| crystal | space group | system | method | remark | result |
|---|---|---|---|---|---|
| 4H-silicon carbide | - | Sb_Si, 4H structure, h site of the Si sublattice, defect charge +1, 1 × 10^20 defects per cm³, scattering by free carriers omitted, mean over directions | PBEsol (partly with r2SCAN force constants) + T-matrix and Boltzmann transport | the same calculation in r2SCAN missed its lab check on dopants that give free carriers; the defect's scattering is probably a little low; from a small supercell, whose images affect the defect strongly | lattice thermal conductivity at 300 K (with only the defect's force-constant change) 357 W/(m K) |
| alpha-Al2O3 | R-3c | Na on Al's site, charge -2, no free-carrier scattering, 1e20 defects/cm³, averaged over directions | HSE06 (partly with r2SCAN force constants) + T-matrix and Boltzmann transport | the same calculation in r2SCAN missed its lab check on dopants that give free carriers; the defect's scattering is probably a little low | lattice thermal conductivity at 300 K (with only the defect's force-constant change) 31.9 W/(m K) |
| zinc blende boron phosphide | - | Li_i, +1 charge state, excluding phonon scattering by free carriers | HSE06 (partly with r2SCAN force constants) + T-matrix and Boltzmann transport | the same calculation in r2SCAN missed its lab check on dopants that give free carriers | lattice thermal conductivity at 300 K (1e17 defects/cm³) 535 W/(m K); lattice thermal conductivity at 300 K (1e18 defects/cm³) 533 W/(m K); lattice thermal conductivity at 300 K (1e19 defects/cm³) 514 W/(m K); lattice thermal conductivity at 300 K (1e20 defects/cm³) 408 W/(m K); lattice thermal conductivity at 300 K (1e21 defects/cm³) 218 W/(m K) |
| wurtzite AlN | P63mc | interstitial Mn, charge +1, no free-carrier scattering, 1e20 defects/cm³, averaged over directions | HSE06 (partly with r2SCAN force constants) + T-matrix and Boltzmann transport | the same calculation in r2SCAN missed its lab check on dopants that give free carriers; the defect's scattering is probably a little low | lattice thermal conductivity at 300 K (with only the defect's force-constant change, as if it had no mass) 238 W/(m K) |
| α-gallium oxide | No. 167 | Zr_Ga, +1 charge state, 1 × 10²⁰ defects per cm³, excluding phonon scattering by free carriers | PBEsol (partly with r2SCAN force constants) + T-matrix and Boltzmann transport | the same calculation in r2SCAN missed its lab check on dopants that give free carriers; the defect's scattering is probably a little low | lattice thermal conductivity at 300 K (perpendicular to c) 14.0 W/(m K); lattice thermal conductivity at 300 K (along c) 14.2 W/(m K) |
| rhombohedral indium gallium zinc oxide | No. 160 | Sb_In, ordered structure, charge state +2, phonon-carrier scattering neglected, defect concentration 1×10²⁰ cm⁻³, directionally averaged | PBEsol (partly with r2SCAN force constants) + T-matrix and Boltzmann transport | the same calculation in r2SCAN missed its lab check on dopants that give free carriers; the defect's scattering is probably a little low; the real, disordered material conducts heat much less well | lattice thermal conductivity at 300 K (free paths limited by boundaries to 20 nm) 5.03 W/(m K); lattice thermal conductivity at 300 K (free paths limited by boundaries to 100 nm) 8.79 W/(m K); lattice thermal conductivity at 300 K (free paths limited by boundaries to 1000 nm) 14.9 W/(m K) |
| zinc blende aluminum arsenide | No. 216 | B_Al, charge state q = 0 | HSE06 (partly with r2SCAN force constants) + T-matrix and Boltzmann transport | the same calculation in r2SCAN missed its lab check | lattice thermal conductivity at 300 K (1e17 defects/cm³) 100 W/(m K); lattice thermal conductivity at 300 K (1e18 defects/cm³) 98.7 W/(m K); lattice thermal conductivity at 300 K (1e19 defects/cm³) 88.7 W/(m K); lattice thermal conductivity at 300 K (1e20 defects/cm³) 55.9 W/(m K); lattice thermal conductivity at 300 K (1e21 defects/cm³) 24.3 W/(m K) |
| m-hafnium oxide | - | F_O, three-coordinate oxygen site, charge state +1, defect density 1 × 10^20 cm^-3, without electron-phonon scattering, unit cell with a < b < c | PBEsol (partly with r2SCAN force constants) + T-matrix and Boltzmann transport | the same calculation in r2SCAN missed its lab check on dopants that give free carriers; the defect's scattering is probably a little low; the host's anharmonic force constants fit less well than usual | lattice thermal conductivity at 300 K (along a) 12.6 W/(m K); lattice thermal conductivity at 300 K (along b) 14.5 W/(m K); lattice thermal conductivity at 300 K (perpendicular to a and b) 10.9 W/(m K) |